1. clean Ir(111) surface, surface Ir atom (bonded to 9 Ir, and to Al of the adsorbate; level with the adsorbate-free surface's top heavy atom) beside intact adsorbed Al(NMe2)3, coverage 0.98 per nm²: r2SCAN+rVV10 min. Ir-Ir bond distance 2.68 Å, longest Ir-Ir bond distance 2.79 Å, Ir–Al(ads) bond length 2.50 Å